First-principles data

Formula	Symmetry	Case	Functional	Remark	Calculated smallest direct gap [eV]
silver zinc tin sulfide (Ag<sub>2</sub>ZnSnS<sub>4</sub>)	#121	biaxially strained by +2.4% in the (100) plane	GGA-PBEsol	doubtful: the gap is so narrow that the bands may be crossed or inverted	0.099